Calculated properties

Within PET-MAD-S 1.6 (machine-learned potential), ordered Sn$_{0.5}$Ge$_{0.5}$Te (C2/m, No. 12) (R-3m ordering) is found to have an energy per atom referenced to the C2/m atomic arrangement of -5.658 meV/atom. A sheet of HfPt$_2$SSe$_5$ was studied in HSE06@PBE, where its calculated band gap equals 1.43 eV. Within PET-OMat-S (machine-learned potential), L12 LaTl$_3$ (Pm-3m, No. 221) is found to have a ΔE$_f$ of -0.38 eV atom⁻¹. Experiment gives it a formation enthalpy of -43.27 kcal/mol (AuCu3 type, 298 K, DTA). In$_2$AlAs$_2$Sb (P3m1, No. 156) ((0001) biaxial strain, ε = -2.4%) was studied in DFT (PBEsol), where its average volume per atom equals 27.4 Å³ per atom.